DFT results

[r2SCAN meta-GGA] Ag2Au3 (P-1): mean atoms-in-molecules (AIM) charge on Ag = 0.22 e, mean atoms-in-molecules (AIM) charge on Au = -0.15 e
[r2SCAN meta-GGA] IrMg6PtSr2 (Fm-3m): mean atoms-in-molecules (AIM) charge on Sr = 1.28 e, mean atoms-in-molecules (AIM) charge on Mg = 1.26 e, mean atoms-in-molecules (AIM) charge on Ir = -5.29 e, mean atoms-in-molecules (AIM) charge on Pt = -4.82 e
[r2SCAN meta-GGA] AgBa4N (P2_1/c): mean atoms-in-molecules (AIM) charge on Ba = 0.81 e, mean atoms-in-molecules (AIM) charge on Ag = -1.29 e, mean atoms-in-molecules (AIM) charge on N = -1.85 e
[r2SCAN+rVV10] C5H3CuN5O2 (C2/c): mean atoms-in-molecules (AIM) charge on Cu = 1.17 e, mean atoms-in-molecules (AIM) charge on C = 0.82 e, mean atoms-in-molecules (AIM) charge on O = -1.23 e, mean atoms-in-molecules (AIM) charge on N = -0.66 e, mean atoms-in-molecules (AIM) charge on H = 0.16 e
[r2SCAN meta-GGA] Ba2PdPt3 (R-3m): mean atoms-in-molecules (AIM) charge on Ba = 1.23 e, mean atoms-in-molecules (AIM) charge on Pd = -0.36 e, mean atoms-in-molecules (AIM) charge on Pt = -0.70 e
[r2SCAN meta-GGA] AgCa4Zn3 (Pmm2): mean atoms-in-molecules (AIM) charge on Ca = 1.32 e, mean atoms-in-molecules (AIM) charge on Ag = -1.49 e, mean atoms-in-molecules (AIM) charge on Zn = -1.26 e
[r2SCAN+rVV10] I2PZr2 (P-3m1): mean atoms-in-molecules (AIM) charge on Zr = 1.62 e, mean atoms-in-molecules (AIM) charge on P = -1.98 e, mean atoms-in-molecules (AIM) charge on I = -0.63 e
[r2SCAN+U+rVV10] Cl5InMnSr (C2/c): mean atoms-in-molecules (AIM) charge on Sr = 1.63 e, mean atoms-in-molecules (AIM) charge on Mn = 1.42 e, mean atoms-in-molecules (AIM) charge on In = 0.83 e, mean atoms-in-molecules (AIM) charge on Cl = -0.78 e
[r2SCAN+rVV10] C22H28I4N4O2PtS2 (P-1): mean atoms-in-molecules (AIM) charge on N = -1.30 e, mean atoms-in-molecules (AIM) charge on H = 0.11 e, mean atoms-in-molecules (AIM) charge on Pt = 0.07 e, mean atoms-in-molecules (AIM) charge on C = 0.23 e, mean atoms-in-molecules (AIM) charge on O = -1.21 e, mean atoms-in-molecules (AIM) charge on S = 0.10 e
[r2SCAN+rVV10] AlLa3MgTe7 (P6_3): mean atoms-in-molecules (AIM) charge on La = 1.75 e, mean atoms-in-molecules (AIM) charge on Mg = 1.64 e, mean atoms-in-molecules (AIM) charge on Al = 2.01 e, mean atoms-in-molecules (AIM) charge on Te = -1.27 e
[r2SCAN+rVV10] Rb3K3MgI8 (R-3m): mean atoms-in-molecules (AIM) charge on Rb = 0.82 e, mean atoms-in-molecules (AIM) charge on K = 0.83 e, mean atoms-in-molecules (AIM) charge on Mg = 1.68 e, mean atoms-in-molecules (AIM) charge on I = -0.83 e
[r2SCAN+U] Cu3V2F12·12H2O (P-1): mean atoms-in-molecules (AIM) charge on Cu = 1.33 e, mean atoms-in-molecules (AIM) charge on V = 2.11 e, mean atoms-in-molecules (AIM) charge on O = -1.22 e, mean atoms-in-molecules (AIM) charge on H = 0.65 e, mean atoms-in-molecules (AIM) charge on F = -0.77 e
[r2SCAN+rVV10] C14H8S4 (Cc): mean atoms-in-molecules (AIM) charge on C = -0.10 e, mean atoms-in-molecules (AIM) charge on H = 0.06 e, mean atoms-in-molecules (AIM) charge on S = 0.23 e
[r2SCAN meta-GGA] Ag9LaZn3 (C2/m): mean atoms-in-molecules (AIM) charge on La = 1.61 e, mean atoms-in-molecules (AIM) charge on Ag = -0.23 e, mean atoms-in-molecules (AIM) charge on Zn = 0.17 e
[r2SCAN meta-GGA] Cu2Ni2Zn3 (Cmmm): mean atoms-in-molecules (AIM) charge on Ni = -0.22 e, mean atoms-in-molecules (AIM) charge on Cu = -0.11 e, mean atoms-in-molecules (AIM) charge on Zn = 0.22 e
[r2SCAN meta-GGA] CuLiTe (P4/nmm): mean atoms-in-molecules (AIM) charge on Li = 0.89 e, mean atoms-in-molecules (AIM) charge on Cu = 0.10 e, mean atoms-in-molecules (AIM) charge on Te = -1.00 e
[r2SCAN meta-GGA] La2Si4Zr3 (P2_1/c): mean atoms-in-molecules (AIM) charge on La = 1.31 e, mean atoms-in-molecules (AIM) charge on Zr = 1.27 e, mean atoms-in-molecules (AIM) charge on Si = -1.60 e
[r2SCAN+rVV10] CoCrRb2Se4 (Fddd): mean atoms-in-molecules (AIM) charge on Rb = 0.82 e, mean atoms-in-molecules (AIM) charge on Co = 0.65 e, mean atoms-in-molecules (AIM) charge on Cr = 1.13 e, mean atoms-in-molecules (AIM) charge on Se = -0.85 e
[r2SCAN+rVV10] BeI5Y4 (C2/m): mean atoms-in-molecules (AIM) charge on Y = 1.54 e, mean atoms-in-molecules (AIM) charge on Be = -2.28 e, mean atoms-in-molecules (AIM) charge on I = -0.78 e
[r2SCAN meta-GGA] Ca2Pd4SbSn3 (P-4m2): mean atoms-in-molecules (AIM) charge on Ca = 1.47 e, mean atoms-in-molecules (AIM) charge on Pd = -0.86 e, mean atoms-in-molecules (AIM) charge on Sn = 0.20 e, mean atoms-in-molecules (AIM) charge on Sb = -0.08 e
[r2SCAN meta-GGA] CaGaPtSn (C2/m): mean atoms-in-molecules (AIM) charge on Ca = 1.39 e, mean atoms-in-molecules (AIM) charge on Pt = -1.55 e, mean atoms-in-molecules (AIM) charge on Ga = 0.08 e, mean atoms-in-molecules (AIM) charge on Sn = 0.08 e
[r2SCAN+U] Mg2NiO4Zn (P2/m): mean atoms-in-molecules (AIM) charge on Mg = 1.75 e, mean atoms-in-molecules (AIM) charge on Zn = 1.32 e, mean atoms-in-molecules (AIM) charge on Ni = 1.28 e, mean atoms-in-molecules (AIM) charge on O = -1.52 e
[r2SCAN meta-GGA] Cu2In3Sr (P6/mmm): mean atoms-in-molecules (AIM) charge on Sr = 1.37 e, mean atoms-in-molecules (AIM) charge on Cu = -0.37 e, mean atoms-in-molecules (AIM) charge on In = -0.21 e
[r2SCAN+rVV10] PaS3 (P21/m): mean atoms-in-molecules (AIM) charge on Pa = 2.32 e, mean atoms-in-molecules (AIM) charge on S = -0.77 e